Al₃Pd₂Sm in No. 191 | DFT (r2SCAN) | mean atoms-in-molecules (AIM) basin volume for Sm: 18.8 Å3 | mean atoms-in-molecules (AIM) basin volume for Pd: 25.4 Å3 | mean atoms-in-molecules (AIM) basin volume for Al: 12.4 Å3
Hf2ZnGe4 in Cmcm | DFT (r2SCAN) | mean atoms-in-molecules (AIM) basin volume for Hf: 14.3 Å3 | mean atoms-in-molecules (AIM) basin volume for Zn: 13.8 Å3 | mean atoms-in-molecules (AIM) basin volume for Ge: 19.6 Å3
YAg7Al5 in Imm2 | DFT (r2SCAN) | mean atoms-in-molecules (AIM) basin volume for Y: 16.3 Å3 | mean atoms-in-molecules (AIM) basin volume for Ag: 21.3 Å3 | mean atoms-in-molecules (AIM) basin volume for Al: 12.1 Å3
Al₂BaMgRh in No. 123 | DFT (r2SCAN) | mean atoms-in-molecules (AIM) basin volume for Ba: 29.1 Å3 | mean atoms-in-molecules (AIM) basin volume for Mg: 9.3 Å3 | mean atoms-in-molecules (AIM) basin volume for Rh: 46.7 Å3 | mean atoms-in-molecules (AIM) basin volume for Al: 16.4 Å3